Relaxed structures from a DFT study of the reaction Ti-O + HCl → Ti-Cl + H-O of one molecule with one Ti-O bond in amorphous SrTiO3

They can include metastable forms, forms that only their symmetry keeps from distorting, and reference structures, such as a clean host or a free molecule. Many lattices were held, and may come from another functional. Learned potentials proposed many of the starting structures, and made any amorphous part.

A cell of the film after the reaction (1 Cl, 1 H, 63 O, 21 Sr and 21 Ti atoms), relaxed in r2SCAN+rVV10:
107
Lattice="11.9933 0.1967 -0.0699 0.2008 11.3358 -0.0047 -0.0698 -0.004 11.3715" pbc="T T T"
O 2.865 3.806 0.011
O 8.236 6.012 0.041
O 6.184 3.865 0.128
O 5.062 10.584 0.054
O 11.992 1.994 0.29
O 10.249 8.633 0.445
Ti 9.324 10.134 0.542
O 1.263 10.634 0.733
Ti 6.392 9.942 1.114
O 8.461 3.287 1.249
O 6.053 8.22 1.311
Ti 0.067 0.55 1.623
O 10.623 11.259 1.557
O 6.425 1.466 1.739
O 2.254 7.556 1.808
O 3.365 1.086 1.854
Sr 10.803 4.002 1.906
Sr 3.243 9.937 1.891
Ti 6.576 3.516 2.038
O 0.734 5.243 1.992
O 8.171 10.24 2.01
Sr 8.281 7.229 2.141
Sr 4.748 6.465 2.273
Sr 2.305 3.295 2.412
Sr 11.835 9.064 2.39
O 4.789 3.303 2.549
Ti 4.882 1.338 2.756
O 5.557 10.615 2.824
O 6.826 5.236 2.896
Sr 8.725 1.155 2.981
O 0.115 1.879 3.046
Ti 1.681 6.363 3.069
O 9.51 5.555 3.401
O 9.844 8.417 3.498
O 1.168 10.749 3.493
O 7.194 2.959 3.749
O 3.044 5.332 3.652
O 4.171 8.311 3.81
H 7.005 11.055 3.831
Ti 8.266 4.483 4.143
O 9.626 3.038 4.217
O 0.742 7.393 4.226
O 7.097 8.455 4.231
Ti 5.407 9.409 4.304
Ti 0.903 0.962 4.509
O 2.4 1.941 4.47
Ti 8.784 9.366 4.535
O 7.683 11.088 4.537
O 5.033 1.593 4.644
Sr 4.968 4.186 5.009
O 4.085 10.655 4.959
O 10.288 10.684 5.027
Sr 10.786 6.771 5.308
Sr 2.137 9.102 5.388
O 11.626 4.473 5.477
Ti 3.628 0.984 5.724
Ti 10.594 3.103 5.732
O 11.763 1.715 5.862
O 7.998 4.936 5.869
O 9.237 8.594 6.122
O 1.846 0.153 6.211
O 4.88 6.14 6.519
Sr 6.908 0.78 6.644
O 3.418 3.147 6.696
Cl 5.859 9.466 6.653
Ti 10.497 10.107 6.703
Sr 7.225 7.102 6.833
O 11.91 8.911 6.999
O 2.523 7.779 7.245
O 4.497 0.952 7.344
O 6.322 3.129 7.266
O 9.572 3.136 7.322
Sr 1.266 4.105 7.316
O 11.598 6.246 7.646
O 8.999 10.81 7.569
Ti 0.886 0.574 7.786
Ti 7.948 3.928 7.852
Ti 3.85 6.573 7.917
Ti 4.613 2.909 8.022
O 11.452 11.377 7.984
Ti 0.866 7.236 8.14
O 0.797 2.161 8.649
O 7.95 5.503 8.633
O 2.142 5.86 8.712
O 4.529 4.678 8.847
O 4.752 7.781 8.854
O 8.242 8.362 8.868
Sr 4.386 10.245 8.949
O 6.737 11.116 8.915
Ti 8.224 10.151 9.133
O 2.02 11 9.053
Sr 10.4 2.092 9.519
O 8.001 2.977 9.515
O 4.401 2.276 9.749
Sr 9.998 6.737 9.713
O 0.377 7.635 9.849
Sr 12.007 10.114 10.04
O 9.576 11.075 10.286
Sr 6.421 7.284 10.389
Sr 6.421 1.404 10.687
Sr 2.259 1.49 10.728
Ti 4.413 4.286 10.7
O 10.104 4.327 10.719
Ti 8.333 4.257 11.01
O 7.569 9.716 11.036
Sr 1.812 6.089 11.167
O 4.341 5.988 11.282

A cell of the film with the gas or its products, at a minimum along the reaction's path (1 Cl, 1 H, 63 O, 21 Sr and 21 Ti atoms), relaxed in r2SCAN+rVV10:
107
Lattice="11.5329 0.0916 -0.0986 0.0963 11.2279 0.1256 -0.1031 0.1355 11.4863" pbc="T T T"
Ti 9.515 8.473 0.104
O 10.27 3.465 0.202
Sr 5.54 0.05 0.409
Sr 7.707 3.371 0.386
Ti 3.591 8.813 0.354
O 7.956 9.656 0.417
Ti 4.237 3.232 0.493
O 10.684 7.184 0.749
Ti 10.359 5.304 0.792
O 5.461 4.591 0.941
O 8.592 5.622 0.916
O 3.719 6.946 0.863
O 0.251 11.138 0.985
O 8.536 1.039 1.09
O 1.604 9.092 1.461
O 4.266 1.828 1.624
O 1.061 2.57 1.656
O 4.124 9.81 1.784
Sr 1.474 6.675 1.939
Sr 2.333 0.387 1.95
Ti 8.398 10.674 2.024
O 9.769 9.249 2.124
O 3.102 4.417 2.189
O 6.085 7.066 2.162
Ti 4.741 5.901 2.277
O 11.26 5.103 2.394
Ti 0.161 9.518 2.528
Sr 10.475 1.714 2.626
O 6.739 10.759 2.733
Sr 8.368 7.059 2.878
Ti 1.739 3.586 3.081
Cl 8.857 4.116 3.443
O 0.39 8.142 3.666
O 0.532 10.885 3.66
O 7.131 2.008 3.846
Sr 4.844 2.484 3.847
O 5.622 4.754 3.775
O 3.991 6.713 3.846
Sr 5.138 9.119 3.76
O 9.071 11.237 3.784
O 2.497 2.335 4.129
O 1.47 5.141 4.275
Ti 7.248 0.386 4.419
O -0.007 3.05 4.367
Ti 11.149 4.844 4.396
O 5.342 0.217 4.934
O 9.813 6.46 4.866
O 7.561 9.283 4.921
Ti 5.449 6.048 5.047
H 8.87 6.268 5.119
O 7.184 6.642 5.069
Sr 10.159 9.395 5.117
Sr 1.875 0.214 5.462
Sr 2.012 7.315 5.452
O 3.199 9.405 5.5
Sr 7.475 3.64 5.743
O 5.091 7.682 6.079
O 7.463 1.068 6.29
Sr 2.203 3.77 6.332
O 11.405 4.959 6.323
Ti 7.119 8.24 6.308
O 5.418 5.094 6.617
O 4.847 2.406 6.676
O 0.006 7.726 6.711
O 11.392 10.856 6.688
Ti 5.425 0.712 6.817
Ti 10.416 6.446 6.86
Ti 4.236 9.326 6.995
O 8.818 8.037 7.054
O 6.105 9.738 7.104
O 8.643 5.293 7.207
O 1.353 1.752 7.3
O 2.887 5.824 7.354
O 9.853 1.951 7.531
O 3.88 11.118 7.529
Ti 11.404 0.964 7.721
Ti 4.56 6.446 7.821
Ti 8.143 1.123 8.119
O 6.572 7.257 8.237
O 3.719 8.15 8.246
O 6.256 0.782 8.534
Sr 10.694 9.068 8.53
Ti 8.21 6.475 8.661
O 10.344 6.46 8.693
Sr 5.913 3.561 8.79
Sr 9.977 3.961 8.928
O 8.966 10.881 8.884
Sr 2.715 1.319 9.321
O 4.631 5.654 9.428
Sr 6.885 9.588 9.405
O 8.129 2.398 9.455
O 0.546 11.09 9.462
O 7.665 5.172 9.758
Sr 2.219 6.32 9.835
O 0.283 2.465 9.914
O 8.53 7.863 10.113
O 1.861 8.57 10.604
Sr 9.929 0.928 10.691
O 5.186 2.51 10.782
O 10.621 9.619 10.844
O 2.583 3.472 10.916
O 4.985 9.12 10.882
Sr 6.143 6.771 11.118
Ti 1.047 10.175 11.131
O 0.464 5.223 11.231
O 2.721 10.992 11.238
Ti 0.713 3.412 11.37

A cell of the film after the reaction (1 Cl, 1 H, 63 O, 21 Sr and 21 Ti atoms), relaxed in r2SCAN+rVV10:
107
Lattice="11.5329 0.0916 -0.0986 0.0963 11.2279 0.1256 -0.1031 0.1355 11.4863" pbc="T T T"
Ti 9.518 8.402 0.154
O 10.282 3.364 0.333
Ti 3.605 8.799 0.345
Ti 4.191 3.238 0.436
Sr 7.746 3.375 0.371
O 7.963 9.617 0.43
Sr 5.637 11.274 0.51
O 3.717 6.927 0.842
O 10.728 7.141 0.84
O 5.452 4.551 0.919
Ti 10.415 5.262 0.862
O 8.641 5.579 0.983
O 0.208 11.077 1.035
O 8.49 1.011 1.062
O 4.24 1.817 1.546
O 1.603 9.074 1.522
O 1.127 2.5 1.632
O 4.145 9.793 1.771
Sr 2.34 0.347 1.981
Ti 8.379 10.654 2.018
Sr 1.546 6.682 2.078
O 3.094 4.423 2.195
O 6.08 7.04 2.156
O 9.758 9.225 2.159
Ti 4.744 5.878 2.271
O 11.463 4.957 2.379
Ti 0.132 9.533 2.528
Sr 10.472 1.739 2.583
O 6.722 10.791 2.723
Sr 8.338 6.989 3.034
Ti 1.725 3.557 3.067
Cl 8.978 4.146 3.541
Sr 4.855 2.502 3.729
O 0.35 8.129 3.733
O 0.496 10.864 3.688
O 7.145 2.071 3.79
O 5.59 4.779 3.78
O 3.938 6.743 3.808
Sr 5.136 9.148 3.764
O 9.059 11.273 3.767
O 2.547 2.317 4.104
H 10.924 7.239 4.192
Ti 7.247 0.457 4.387
O 0.076 2.95 4.367
O 1.528 5.102 4.401
Ti 11.24 4.755 4.496
O 10.217 6.601 4.615
O 5.356 0.271 4.91
O 7.548 9.258 4.875
Ti 5.346 6.09 5.054
O 7.085 6.634 5.103
Sr 10.137 9.56 5.172
Sr 1.861 0.289 5.466
Sr 2.015 7.352 5.545
O 3.181 9.468 5.499
Sr 7.376 3.753 5.691
O 5.013 7.707 6.081
O 7.486 1.116 6.258
Ti 7.099 8.23 6.271
Sr 2.456 3.761 6.364
O 11.241 4.898 6.369
O 5.257 5.113 6.607
O 11.5 7.829 6.617
O 4.864 2.446 6.668
O 11.458 10.894 6.738
Ti 5.448 0.749 6.798
Ti 10.3 6.507 6.75
O 8.811 8.057 6.986
Ti 4.227 9.379 6.991
O 6.101 9.756 7.067
O 8.553 5.301 7.189
O 1.409 1.806 7.364
O 9.904 1.934 7.543
O 2.817 5.87 7.458
O 3.901 11.173 7.528
Ti 11.467 0.994 7.787
Ti 4.512 6.497 7.859
Ti 8.178 1.144 8.093
O 6.565 7.271 8.22
O 3.712 8.215 8.256
O 6.287 0.798 8.505
O 10.271 6.495 8.602
Sr 10.698 9.049 8.55
Ti 8.195 6.459 8.66
Sr 5.944 3.595 8.778
Sr 10.047 3.999 8.84
O 8.966 10.878 8.859
Sr 2.785 1.314 9.365
O 8.162 2.412 9.438
O 4.643 5.684 9.45
Sr 6.902 9.585 9.379
O 0.551 11.045 9.506
O 7.666 5.169 9.778
O 0.239 2.383 9.936
Sr 2.22 6.235 9.949
O 8.525 7.834 10.145
O 1.855 8.542 10.636
Sr 9.905 0.879 10.694
O 5.038 2.483 10.659
O 2.518 3.573 10.901
O 4.991 9.121 10.866
O 10.615 9.549 10.878
O 0.292 5.151 11.098
Sr 6.166 6.781 11.138
Ti 1.04 10.134 11.151
O 2.706 10.962 11.264
Ti 0.644 3.359 11.371
